{"compound": "GdHg3In4", "space_group": "I4/mmm", "method": "DFT (r2SCAN)", "V/N [Å³ per atom]": 24.9}